Simulation summary

compound, system, method, remark, ⁷¹Ga C_Q [MHz]
InGaZnO4 in a low-density amorphous state at 4.75 g/cm³, "Ga atom (bonded to 5 O at 1.83 to 2.21 Å), undefected host, quenched structure no. 7", r2SCAN with semicore states, such values missed their lab check; a learned potential made the glass, -29.2